Cu substituting for Al at the coincidence interface of NiAl(110) with N-terminated wurtzite AlN(000-1), one solute atom per 0.93 nm², matched at 8:11 surface cells, rotated by 12.4°, AlN strained by 3.7% and -2.7% by PBEsol (remark: not checked against measurements; an idealized interface, with no sites tried inside the AlN) => lowest segregation energy, referenced to a substitutional site in bulk NiAl (negative values favour segregation) -0.29 eV
Co substituting for Ni at the Σ5 (210)[001] symmetric tilt grain boundary in CsCl-type NiAl, substituting on the most open Ni site, one solute atom per 0.73 nm² by r2SCAN (remark: not checked against measurements) => ΔE_seg from a substitutional site in bulk NiAl (negative = attractive) 0.04 eV